First-principles data

When Fe on Al's site in wurtzite AlN (P63mc) is calculated with DD-RSH-CAM (remark: this method missed its lab check on levels), the zero phonon line (hole capture at charge -1) is 4.20 eV, the relaxation energy (hole capture at charge -1) is 0.81 eV, the mean phonon energy (hole capture at charge -1) is 87 meV, the lower bound on the Huang Rhys factor (hole capture at charge -1) is 9.3, the classical barrier to nonradiative capture (hole capture at charge -1) is 3.55 eV and the emission peak if radiative (hole capture at charge -1) is 3.39 eV.

We ran scalar-relativistic LDA on the isolated neutral Ne–Hg diatomic system (energies in the center-of-mass system, classical scattering by the repulsive branch of the lowest state identified) (remark: not checked against measurements) and found that its momentum-transfer cross section (at 100 eV) is 3.68 Å², its momentum-transfer cross section (at 300 eV) is 2.19 Å², its momentum-transfer cross section (at 1000 eV) is 1.13 Å² and its momentum-transfer cross section (at 3000 eV) is 0.556 Å².

We ran PBEsol on Si substituting for Cu at the (112)[1-10] symmetric tilt grain boundary in θ-CuAl2 (1.21 solute atoms per nm²) (remark: not checked against measurements; may include another fault beside the boundary; a lower structure may exist; the solute's site lies off the boundary plane) and found that its segregation energy from the same sort of site in bulk CuAl2 (negative if bound) (most stable site) is 0.20 eV.

When N loss from adsorbed MoONCl to give MoOCl* and N* on β-Mo2N(001) with Mo/N termination is calculated with rev-vdW-DF2, the Mo-N distance in the transition state (breaking bond) is 3.26 Å, the magnitude of the transition state's imaginary frequency (rigid slab) is 90 cm-1, the net Bader charge on the adsorbate in the transition state is -1.51 e and the zero-point correction to the forward barrier is -0.02 eV.

When gaseous AgCl(CO) (name: carbonylchlorosilver) is calculated with ωB97M-V//ωB97X-D3(BJ) (remark: not checked against measurements), the vertical ionization energy is 9.93 eV, the adiabatic ionization energy is 9.77 eV, the vertical electron affinity is 0.48 eV, the adiabatic electron affinity is 0.86 eV and the anion vertical detachment energy is 1.43 eV.

When the fifth intermediate in the aqueous oxidation of the Ge-Si bond of Ge(OH)2F-SiH3 (a cluster model of SiGe) by HO2⁻ (3 further explicit waters, etchant at 1 mol/L, multistep oxidation; at this point: with the bond broken and nothing in its place) is calculated with ωB97M-V/SMD//B3LYP-D4, the intrinsic atomic orbital charge on the central Ge is 0.85 e and the intrinsic atomic orbital charge on the leaving Si is 1.03 e.

When the reaction GeH3* → GeH2* + H* (decomposition of an adsorbed fragment; the group's H moves to a surface Si atom that is three or more bonds from its site, and its Ge atom bonds to a surface Si atom that is bonded to its site) at the two atoms of one dimer (Si-GeH3 and Si-H) on otherwise clean Si(001)-2×1 with in-plane strain ε∥ = −1.5% (2.29 nm² slab cell) is calculated with HSE06-D3(BJ)//r²SCAN+rVV10 (remark: r2SCAN+rVV10 missed its lab check on barriers; a bare dimer is flat rather than buckled in some state; a lower path may exist; its electronic state is in doubt; other bonds change too; the path was followed in a higher electronic state), the activation barrier is 0.88 eV, the reverse barrier is 0.88 eV and the overall barrier (largest rise from any state to a later one) is 0.91 eV.

When I loss from TiI4* to form TiI3* and I* on the Si-terminated (111) facet of C54-type TiSi2 already bearing 10.3 Cl adatoms per nm² (simulation cell of 1.36 nm² in the surface plane) is calculated with harmonic transition-state theory on optB88-vdW//rev-vdW-DF2 (remark: the same calculation in rev-vdW-DF2 missed its lab check on clean surfaces' barriers; the surface itself rearranges; the layer rearranges into a lower form than its reference; it may split as it lands; the layer has a lower arrangement that the search missed; counts from the reactant's rearranged layer; the top may be too high, as its layer is in a higher form than the reactant's; may include a further rebuilding of the surface; may be too fast, as any rise to the separated fragments isn't counted), the log10 of the forward rate constant in s⁻¹ (200 °C) is -2.5, the log10 of the forward rate constant in s⁻¹ (300 °C) is 0.1 and the log10 of the forward rate constant in s⁻¹ (400 °C) is 1.9.